First-principles data

Ni2 Sb2 Te5 in P6̄m2, hexagonal by r²SCAN+rVV10 => volume 27.5 Å³ per atom
Y₂W₂Fe₃Co₁₂ intermetallic in R3̄m, rhombohedral by r²SCAN => volume 13.2 Å³ per atom
Sr₄ZnO₅ (strontium zinc oxide) in Pnma, orthorhombic by r²SCAN => volume 16.4 Å³ per atom
YHf₃N₃ (yttrium hafnium nitride) in Pnnm, orthorhombic by r²SCAN => volume 14.0 Å³ per atom
VFe₂Ni₉ intermetallic in P3̄m1, trigonal by r²SCAN => volume 10.9 Å³ per atom
Y12Fe2Ni2CuPb in Immm by r²SCAN => volume 25.5 Å³ per atom
Ru₃Ge (ruthenium germanide) in P2₁/m, monoclinic by r²SCAN => volume 13.6 Å³ per atom
Sr₃BiN (strontium bismuth nitride) in Pm3̄m, cubic by r²SCAN => volume 28.6 Å³ per atom
Ni2HfZrS6 in R-3m by r²SCAN+rVV10 => volume 20.0 Å³ per atom
Li₄CoFeS₄ (lithium cobalt iron sulfide) in I222, orthorhombic by r²SCAN => volume 16.2 Å³ per atom
MgSnO in P4/mmm, no spin by r²SCAN+rVV10 => volume 15.5 Å³ per atom
Ti₃Mo intermetallic in R3̄m, rhombohedral by r²SCAN => volume 16.6 Å³ per atom
FeAl₂ intermetallic in P4/mmm, tetragonal by r²SCAN => volume 15.4 Å³ per atom
Nb₂Fe₃Sn intermetallic in P6₃/mmc, hexagonal by r²SCAN => volume 15.2 Å³ per atom
MnHfN₂ (manganese hafnium nitride) in I4₁/amd, tetragonal by r²SCAN+U => volume 11.6 Å³ per atom
Nd2PdPb in Amm2 by r²SCAN => volume 27.5 Å³ per atom